## Cs2As3 in Fmmm, no. 69
DFT (PBEsol) results
calculated electronic band gap: 0.36 eV

## Al5P4Sb in I-4, no. 82, (100)-oriented surface, 4.4 Å thick film
HISS+SOC results
calculated electronic band gap: 0.73 eV

## RhIr2Cr in I-4m2, no. 119, (100)-oriented surface, 3.8 Å thick film
DFT (PBEsol) results
calculated electronic band gap: 0.00 eV

## ZnCa4Ba in P4/mmm, no. 123
HSE06 hybrid DFT results
calculated electronic band gap: 0.00 eV

## ZnPd2Sc3 in P4/mmm, no. 123, (110)-oriented surface, 4.7 Å thick film
r2SCAN+SOC results
calculated electronic band gap: 0.00 eV

## Ti2TaC3 in P-3m1, no. 164, (10-10)-oriented surface, 10.7 Å thick film
HSEsol results
calculated electronic band gap: 0.00 eV

## AlCuSeS in P-4, no. 81
HSE06 hybrid DFT results
calculated electronic band gap: 2.76 eV

## TiNi martensite
DFT-LDA results
calculated electronic band gap: 0.00 eV
expt.: band gap = 0 eV (martensite, metallic, no gap)

## PtTa in Pmma, no. 51, (100)-oriented surface, 16.1 Å thick film
HSE06 hybrid DFT results
calculated electronic band gap: 0.00 eV
expt.: bulk PtTa (phase not stated): band gap = 0 eV (a metal, no gap)

## YbCsI3 in Pnma, no. 62, (100)-oriented surface, 8.6 Å thick film
HSE12 results
remark: 4f levels left out
calculated electronic band gap: 4.92 eV

## BeMn3Se4 in P-43m, no. 215
r2SCAN meta-GGA results
remark: not the ground state
calculated electronic band gap: 1.12 eV

## La6P5S in C2/m, (010) surface, 12.6 Å film
HSE06 hybrid DFT results
calculated electronic band gap: 0.00 eV

## TiNi2Si6 in C2/m
HSE06 hybrid DFT results
calculated electronic band gap: 0.00 eV

## Nb4N5 in I4/m, no. 87, (110)-oriented surface, 14.5 Å thick film
HSE06 hybrid DFT results
calculated electronic band gap: 0.00 eV

## InZn2AgSr in Imm2, no. 44, (100)-oriented surface, 8.6 Å thick film
optB86b-vdW results
calculated electronic band gap: 0.00 eV

## LaCaSi2, (001) film, ca. 13 Å thick, in the ordered crystal's own setting, outermost Si sites occupied by Ga
DFT (PBEsol) results
calculated electronic band gap: 0.00 eV

## BaLa2Co in R-3m, (11-20) surface, 6.0 Å film
r2SCAN meta-GGA results
calculated electronic band gap: 0.00 eV

## Bi3La7N2 in Cmmm, no. 65, (100)-oriented surface, 7.7 Å thick film
HISS results
calculated electronic band gap: 0.00 eV

## Pt5Rh2 in C2/m, no. 12
DFT-LDA results
calculated electronic band gap: 0.00 eV

## In2IrO6 in Pnnm, no. 58, (001)-oriented surface, 8.7 Å thick film
r2SCAN meta-GGA results
calculated electronic band gap: 0.00 eV

## Pb2Cl5F in I4mm, no. 107
HSE06 hybrid DFT results
calculated electronic band gap: 1.98 eV

## In2CuPd3 in P4/mmm, no. 123
HSE12s results
calculated electronic band gap: 0.00 eV

## PbSn3Li2Cl10 in P1, no. 1
HSE06 hybrid DFT results
calculated electronic band gap: 3.41 eV

## Co4YBaP4 in P4/mmm, no. 123, (101)-oriented surface, 14.1 Å thick film
HSE06 hybrid DFT results
calculated electronic band gap: 0.00 eV

## CuCsSe in Cmcm, no. 63, (100)-oriented surface, 8.2 Å thick film
HSE06 hybrid DFT results
calculated electronic band gap: 1.26 eV

## BiZr in P213, no. 198, (001)-oriented surface, 5.8 Å thick film
DFT (PBEsol) results
calculated electronic band gap: 0.00 eV

## GaNiLa2Si2 in Imm2, no. 44, (100)-oriented surface, 4.1 Å thick film
AM05 results
calculated electronic band gap: 0.00 eV

## Ba2HgAsBi in Cmc21, (100) surface, 4.8 Å film
r2SCAN meta-GGA results
calculated electronic band gap: 0.88 eV

## CrSi in P4/nmm, no. 129
HISS results
calculated electronic band gap: 0.00 eV
expt.: CrSi (P213): band gap = 0 eV (metallic, no gap)

## In4Ni4Ca3, (001) film, ca. 8 Å thick, in the ordered crystal's own setting, outermost In sites occupied by Ga
HISS results
calculated electronic band gap: 0.00 eV

## Ir3Ti4 in P63/m, no. 176, (10-10)-oriented surface, 12.9 Å thick film
r2SCAN+SOC results
calculated electronic band gap: 0.00 eV

## In2PbF4 in I4/mmm, sheet, 2 layers
HSE06 hybrid DFT results
calculated electronic band gap: 1.59 eV